Simulation summary

Crystal	Symmetry	Case	Theory	Result
BaAu2PbO4	C2/m	(010) surface, 3.8 Å film	PBE	mean distance to the closest neighbouring atom 2.086 Å; film thickness (nucleus to nucleus) 2.314 Å; shortest nearest-neighbor distance 1.992 Å
CGePbSi	P3m1	(11-20)-oriented surface, film thickness 5.7 Å	PBEsol	mean distance to the closest neighbouring atom 2.070 Å; film thickness (nucleus to nucleus) 4.664 Å; shortest nearest-neighbor distance 1.767 Å
Al<sub>4</sub>Li<sub>9</sub>	P-1	(110)-oriented surface, film thickness 4.3 Å	PBE	mean distance to the closest neighbouring atom 2.733 Å; film thickness (nucleus to nucleus) 4.257 Å; shortest nearest-neighbor distance 2.614 Å
elemental ruthenium (Ru)	-	(001)-oriented film, thickness of about 9 Å, with substitution of the outermost Ru by Pt	PBEsol	mean distance to the closest neighbouring atom 2.661 Å; thickness excluding van der Waals radii 7.534 Å; first-neighbor distance from a substitutional site to the film's host atoms 2.672 Å